Calculations on HgAsP [P3m1] with HSE06+D3(BJ) yield a volume of 23.6 Å^3/atom.
Calculations on ZrTi2AlB [P4/mmm] with r2SCAN+SOC yield a volume of 16.9 Å^3/atom.
With r2SCAN, we obtain for ScMo5 [Cmmm] a volume of 16.2 Å^3/atom.
Calculations on CN [Pnnm] (uniaxial strain ∥ [010]: -0.5%) with optB88-vdW yield a volume of 6.2 Å^3/atom.
With r2SCAN+D3(BJ), we obtain for N [P6_3/mmc] (uniaxial strain ∥ [11-20]: +4.5%) (remark: doubtful: two programs disagree under rev-vdW-DF2) a volume of 20.5 Å^3/atom.
With HSE06, we obtain for CaRh2GaSi [I4mm] a volume of 17.4 Å^3/atom.
With r2SCAN+D3(BJ), we obtain for HfSeS [P-3m1] (2/2 SL) a volume of 23.6 Å^3/atom.
With PBEsol, we obtain for ordered Sc0.75Al0.25N [Pm-3m] (under 15 GPa pressure) a volume of 9.9 Å^3/atom.